First-principles data

r²SCAN+U run on monoclinic Rb3NpF7 [No. 8] finished: unsigned on-site spin magnetic moment (Np, w/ SOC) = 2.48 μ_B, total spin moment M_spin with spin–orbit coupling (SOC) = 2.87 μB per formula unit
r²SCAN + spin-orbit coupling run on orthorhombic Ca3CrN4 [No. 62] finished: spin-orbit-induced spin splitting in the valence band = 0.00 meV, valence-band spin-splitting constant = 0.00 eV Å, magnitude of the conduction-band spin splitting = 0.00 meV, conduction-band spin-splitting coefficient α = 0.00 eV Å
r2SCAN meta-GGA run on hexagonal CeHg3 [No. 194] finished: net spin moment = 0.00 μB per atom
r²SCAN+rVV10 run on monoclinic C3H9Br3P2 [No. 14] finished: conduction-band effective mass = 2.40 m_0
r2SCAN meta-GGA run on orthorhombic Ni6B2P [No. 71] finished: mean net atomic charge of Ni from Bader analysis = 0.14 e, mean net atomic charge of B from Bader analysis = -0.21 e, mean net atomic charge of P from Bader analysis = -0.40 e
r²SCAN+rVV10 run on trigonal AcPtBr [No. 164] finished: energy above the hull (EAH) = 54 meV atom⁻¹, cohesive energy = 5.46 eV atom⁻¹, crystal density = 8.82 g/cm3, formation energy per atom including spin-orbit coupling = -1.622 eV atom⁻¹
r2SCAN meta-GGA run on rhombohedral GaMo4Se8 [No. 160] finished: mean net atomic charge of Ga from Bader analysis = 1.05 e, mean net atomic charge of Mo from Bader analysis = 1.05 e, mean net atomic charge of Se from Bader analysis = -0.66 e
r²SCAN+U shifted to the HSE06 gap run on rhombohedral KLi6UO6 [No. 166] finished: E_onset (direct absorption, α = 1/μm) = 5.60 eV, calculated onset–gap separation (E_onset − E_gap) = 1.48 eV, E_onset (direct absorption, α = 10/μm) = 5.97 eV, α_dir(589 nm) = 0.00 per μm, maximum theoretical PV efficiency for a 0.5-micrometer-thick absorber (direct absorption only) = 0.0 %
r2SCAN meta-GGA run on PbMo6Se8 Chevrel phase finished: Re(ε) at 633 nm = 16, imaginary part of the dielectric constant at a wavelength of 633 nm = 11
r²SCAN+U run on rhombohedral Eu3MnO6 [No. 148] finished: Eu 5d partial density of states at the Fermi level per eV per Eu atom = 0.038, Eu 4f partial density of states at the Fermi level per eV per Eu atom = 2.54, Mn 3d partial density of states at the Fermi level per eV per Mn atom = 0.038, O 2p partial density of states at the Fermi level per eV per O atom = 0.069
r2SCAN meta-GGA run on rhombohedral BaRh12B6 [No. 166] finished: formation enthalpy = -0.38 eV atom⁻¹
r2SCAN meta-GGA run on La2MgZrO [P4/mmm] finished: La 5d partial density of states at the Fermi level per eV per La atom = 1.01, La 4f partial density of states at the Fermi level per eV per La atom = 0.12, Zr 4d partial density of states at the Fermi level per eV per Zr atom = 0.85, O 2p partial density of states at the Fermi level per eV per O atom = 0.024
r2SCAN meta-GGA run on tetragonal CaY2Cu2 [No. 127] finished: lightness in the CIE L*a*b* color space = 82, CIELAB a* = -2, CIELAB b* (+ yellow, − blue) = 16, metric chroma C*_ab = 16
r2SCAN meta-GGA run on rhombohedral NiRu2PtAl4 [No. 166] finished: ε_2^inter(3 eV) = 8.4, ε_2^inter(5 eV) = 6.9
r2SCAN meta-GGA run on monoclinic Y2Rh [No. 12] finished: nearest-neighbour bond length d(Y–Rh) = 2.78 angstrom
r2SCAN meta-GGA run on cubic BaAuAl [No. 198] finished: C11 = 72.0 GPa, C12 = 39.9 GPa, C44 = 22.5 GPa
r2SCAN meta-GGA run on monoclinic CuFeS4 [No. 10] finished: magnetization = 0.036 T, spin polarization at E_F = -6 %
r2SCAN meta-GGA run on cubic CaMgZnAl [No. 216] finished: lightness in the CIE L*a*b* color space = 88, CIELAB a* = -2, CIELAB b* (+ yellow, − blue) = 12, metric chroma C*_ab = 12
r2SCAN meta-GGA run on orthorhombic LaRh2O5 [No. 62] finished: Drude plasma energy ħΩ_p = 0.87 eV, RMS Fermi velocity = 1.24 ×10⁵ m/s, product of electrical resistivity ρ and carrier mean free path λ = 86.1 ×10⁻¹⁶ Ω m², minimum plasma frequency = 0.59 eV, max. plasma freq. = 1.06 eV, ρ × λ (best axis) = 62.5 ×10⁻¹⁶ Ω m²
r²SCAN+rVV10 run on tetragonal Ba4As2S [No. 122] finished: conduction-band effective mass = 0.64 m_0
r2SCAN meta-GGA run on monoclinic dinickel boride [No. 12] finished: B–B nearest-neighbor distance = 1.85 angstrom, nearest-neighbour bond length d(Ni–B) = 1.98 angstrom
r2SCAN meta-GGA run on orthorhombic SrBiF5 [No. 57] finished: V_zz at the Sr nucleus = 1.64 ×10²¹ V/m², quadrupole asymmetry parameter for strontium = 0.86, absolute value of eQV_zz/h at the strontium nucleus = 12.1 MHz, highest nuclear quadrupole resonance frequency of strontium = 1.89 MHz, V_zz at the Bi nucleus = -46.3 ×10²¹ V/m², quadrupole asymmetry parameter for bismuth = 0.43
r2SCAN meta-GGA run on tetragonal Ba2Pd4Zn3In [No. 115] finished: ε_2^inter(3 eV) = 7.0, ε_2^inter(5 eV) = 3.7
r²SCAN+U+rVV10 run on CrN6H18I7 [C2/m] finished: crystal density = 3.48 g/cm3
r2SCAN meta-GGA run on aluminate sodalite Ca4Al6O12Te finished: rate of change of the band gap with pressure = 61.1 meV/GPa, calculated slope of E_g versus the natural logarithm of volume = -5.73 eV, calculated direct-gap volume deformation potential a_V = -5.70 eV, bulk modulus = 93.8 GPa
r2SCAN meta-GGA run on cubic ScMgCoPt [No. 216] finished: density of states at the Fermi level with spin-orbit coupling = 0.38 per eV per atom, cohesive energy E_c including the spin-orbit interaction = 4.51 eV atom⁻¹
r2SCAN meta-GGA run on KSnIO6 [P312] finished: electron eff. mass (ab plane) = 0.51 m_0, electron effective mass along c = 0.97 m_0
r²SCAN + spin-orbit coupling run on tetragonal CaMnCuGe2 [No. 119] finished: magnetic anisotropy energy density = -0.24 MJ/m³, magnetocrystalline anisotropy energy = -0.14 meV per magnetic atom
r2SCAN meta-GGA run on monoclinic K2AmF7 [No. 15] finished: electron effective mass for density of states calculations = 19 m_0, effective density of states at the conduction band edge at 300 K = 2.1e+21 cm⁻³, energy offset of the next same-spin conduction band = 0.00 eV, separation between the spin-up and spin-down conduction band minima = 1.18 eV, m_h = 11 m_0, valence band DOS mass = 13 m_0
r²SCAN+rVV10 run on tetragonal BaPdAgSb2 [No. 119] finished: mean net atomic charge of Ba from Bader analysis = 1.30 e, mean net atomic charge of Pd from Bader analysis = -0.51 e, mean net atomic charge of Ag from Bader analysis = -0.16 e, mean net atomic charge of Sb from Bader analysis = -0.31 e
r2SCAN meta-GGA run on Ti3IrSe6 [R-3] finished: ε_2^inter(3 eV) = 9.4, ε_2^inter(5 eV) = 8.4
r2SCAN meta-GGA run on cubic Y12Ni6In [No. 204] finished: mean net atomic charge of Y from Bader analysis = 1.25 e, mean net atomic charge of Ni from Bader analysis = -1.85 e, mean net atomic charge of In from Bader analysis = -2.52 e